Simulation summary

At the PBEsol level, a neutral Mg vacancy (site 1 of 2) in Mg2SnGeO6 (space group R3) (40-atom cell, from the pure elements) shows a defect formation energy of 9.0 eV.